Simulation summary

* amorphous Ga-Zn-O with Ga:Zn = 1:1, O atom (neighbours Ga at 1.86 Å (which has 4 O), Ga at 1.88 Å (4 O), Ga at 1.99 Å (5 O)), sample 6, generated by quenching, no defect introduced, smeared by 1 eV, energy axis anchored to the peak position measured for ZnO: r2SCAN with a full core hole (remark: not checked against measurements; a learned potential made the glass) maximum cross section σ_max of the sole O K-edge absorption peak 1.24 Mb
* non-crystalline In–Ga–Zn oxide with [In]:[Ga]:[Zn] = 1:4:1, O atom (neighbours Ga at 1.91 Å (which has 5 O), Zn at 2.12 Å (4 O), In at 2.12 Å (5 O), In at 2.37 Å (6 O); 2.41 Å from the defect) at an O vacancy (charge +2; the missing O was bonded to 2 Ga and 1 Zn; nearest metals Ga at 1.9 Å, Zn at 2.1 Å, Ga at 2.6 Å, Ga at 3.4 Å and Ga at 3.4 Å), broadened by 1 eV, energy scale aligned to the experimental peak of ZnO: r2SCAN with a full core hole (remark: not checked against measurements; a learned potential made the glass; includes a lasting rearrangement of the glass) O K-edge XAS peak cross-section (1st of 3 peaks) 1.03 Mb, σ_peak (O K-edge, 2nd of 3 peaks) 0.78 Mb, oxygen K-edge X-ray absorption cross section at peak 3 of 3 0.36 Mb
* a-InGaZnO4 (low density, 5.53 g/cc), O atom (neighbours Ga at 1.83 Å (which has 4 O), Zn at 1.98 Å (4 O), In at 2.16 Å (5 O), Zn at 2.49 Å (5 O)), sample 6, generated by quenching, no defect introduced, smeared by 1 eV, energy axis anchored to the peak position measured for ZnO: LAK with a full core hole on r2SCAN geometries (remark: not checked against measurements; a learned potential made the glass) O K-edge XAS peak cross-section (1st of 2 peaks) 1.22 Mb, σ_peak (O K-edge, 2nd of 2 peaks) 0.72 Mb
* amorphous Ga-Zn-O with Ga:Zn = 5:1, O atom (of a hydroxyl; neighbours Ga at 1.91 Å (which has 5 O), Ga at 1.91 Å (6 O); H at 0.971 Å; 0.97 Å from the defect) at interstitial H (charge +1; as a hydroxyl; nearest metals Ga at 2.3 Å, Ga at 2.4 Å, Ga at 2.7 Å, Ga at 2.9 Å and Ga at 3.1 Å), broadened by 1 eV, energy scale aligned to the experimental peak of ZnO: LAK with a full core hole on r2SCAN geometries (remark: not checked against measurements; a learned potential made the glass) O K-edge XAS peak cross-section (1st of 2 peaks) 1.76 Mb, σ_peak (O K-edge, 2nd of 2 peaks) 0.99 Mb